crystal & case & method & remark & result \\
\hline
Mo(110), with half a layer of O in threefold hollows (2×1) & (cyclopentadienyl)tris(dimethylamido)hafnium adsorbed, 1.12 nm² cell & r²SCAN+rVV10 & crowded by its periodic images & change in the cell's dipole moment on adsorption (positive if its positive end points outward) 0.91 e Å; ΔΦ$_{ads}$ -1.47 eV; zero-point energy (ZPE) contribution to the adsorption energy 0.19 eV; harmonic-limit adsorption entropy at 250 °C, 1 bar -290 J/(mol K) \\
β-Si3N4(0001) with 6.0 OH and 6.0 NH per nm², carrying the product of Ru(chd)(CO)3 → Ru(chd)(CO)2* + CO & H2 adsorbed, 1.50 nm² cell & r²SCAN+rVV10 & the reference surface relaxed to a lower form; the slab has a lower form & change in the cell's dipole moment on adsorption (positive if its positive end points outward) 0.01 e Å; zero-point energy (ZPE) contribution to the adsorption energy 0.06 eV; harmonic-limit adsorption entropy at 250 °C, 1 bar -75 J/(mol K) \\
bare ruthenium(0001) & bis(acetylacetonato)dioxomolybdenum adsorbed, 1.57 nm² periodic slab model & r²SCAN+rVV10 & a bond of the adsorbed molecule is much longer than in the gas & change in the cell's dipole moment on adsorption (positive if its positive end points outward) 1.15 e Å; ΔΦ$_{ads}$ -1.34 eV; zero-point energy (ZPE) contribution to the adsorption energy -0.04 eV; harmonic-limit adsorption entropy at 250 °C, 1 bar -272 J/(mol K) \\
amorphous WO3 with 4.1 OH per nm² (a model of tungsten's native oxide), carrying the product of O-H* + Ru(tmm)(CO)3 → O-Ru(CO)3(tmm·H)* & H2 adsorbed, 1.46 nm² periodic slab model & r²SCAN+rVV10 & one patch of a glass that a learned potential made & change in the cell's dipole moment on adsorption (positive if its positive end points outward) 0.01 e Å; zero-point energy (ZPE) contribution to the adsorption energy 0.06 eV \\
bare tungsten(110) & H2 adsorbed on a full inhibitor layer of 2,2,6,6-tetramethyl-3,5-heptanedione (enol) (bound by Hthd → C11H19O2* + ½ H2; 1.3 per nm²), 1.48 nm² periodic slab model & r²SCAN+rVV10 & - & change in the cell's dipole moment on adsorption (positive if its positive end points outward) 0.00 e Å; ΔΦ$_{ads}$ 0.00 eV; zero-point energy (ZPE) contribution to the adsorption energy 0.04 eV; harmonic-limit adsorption entropy at 250 °C, 1 bar -64 J/(mol K) \\
amorphous MoO3 with 4.1 OH per nm² (a model of molybdenum's native oxide), carrying the product of Mo(cht)(CO)3 → Mo(cht)(CO)2* + CO & H2 adsorbed, 1.46 nm² periodic slab model & r²SCAN+rVV10 & one patch of a glass that a learned potential made; the precursor's own reaction is doubtful; the reference surface relaxed to a lower form & change in the cell's dipole moment on adsorption (positive if its positive end points outward) 0.01 e Å; zero-point energy (ZPE) contribution to the adsorption energy 0.05 eV; harmonic-limit adsorption entropy at 250 °C, 1 bar -73 J/(mol K) \\
TiN(111), with a full layer of O in the places of the next N, and H on one O in three & WCl5 adsorbed, 0.93 nm² cell & r²SCAN+rVV10 & crowded by its periodic images; includes a surface proton's move; the adsorbed molecule is an ion & change in the cell's dipole moment on adsorption (positive if its positive end points outward) -1.06 e Å; ΔΦ$_{ads}$ 2.06 eV; zero-point energy (ZPE) contribution to the adsorption energy -0.03 eV; harmonic-limit adsorption entropy at 250 °C, 1 bar -206 J/(mol K) \\
amorphous SiO$_{2}$ surface with an OH density of 4.1 nm⁻² & Co(CO)3(NO) adsorbed, 1.45 nm² periodic slab model & r²SCAN+rVV10 & one patch of a glass that a learned potential made; the slab has a lower form & change in the cell's dipole moment on adsorption (positive if its positive end points outward) -0.09 e Å; zero-point energy (ZPE) contribution to the adsorption energy 0.03 eV; harmonic-limit adsorption entropy at 250 °C, 1 bar -183 J/(mol K) \\